When Ta3Nb3As3Sb2P (C2, #5) ((001) in-plane biaxial strain of -0.75%) is calculated with r²SCAN, the longest distance from Nb to its first shell of neighbours is 2.733 Å and the strain normal to the (001) plane is 0.323 %. When CdSnPAs (I212121, #24) ((100) in-plane biaxial strain of -1%) is calculated with r²SCAN (remark: without LO-TO splitting), the highest zone-center phonon frequency is 328 cm⁻¹. When AuVO3 (R-3) is calculated with r²SCAN, the hole mass (harmonic mean over directions) is 1.681 m_e and the highest zone-centre vibration of the computed cell is 781.2 cm⁻¹. We ran r²SCAN on K2PtSe2 (Immm, #71) (shear strain of +2.25% between the [100] and [010] directions) and found that its lowest optical phonon at the zone centre (negative if imaginary) is 65.43 cm⁻¹, its mean electronic relative permittivity is 5.507 and its long-wavelength refractive index (mean over directions) is 2.347. We ran HSEsol on NbPd2 (I4/mmm, #139) and found that its density of states within about 0.2 eV of the Fermi level is 0.400 states/eV per atom and its mean Fermi velocity is 5.221 10⁵ m/s. When SrTa2S6 (P-31m, #162) is calculated with r2SCAN+D3(BJ), the hole mass (harmonic mean over directions) is 0.686 m_e. We ran HSE on RuCd2 (P4/mmm, #123) (remark: doubtful) and found that its spin polarisation near the Fermi level is -17.51 %. When Zr2WAu (Fm-3m) is calculated with PET-OMat-S (machine-learned potential), the longitudinal speed of sound in a polycrystal is 4.280 km/s, the transverse speed of sound in a polycrystal is 2.063 km/s and the elastic Debye temperature is 257.5 K.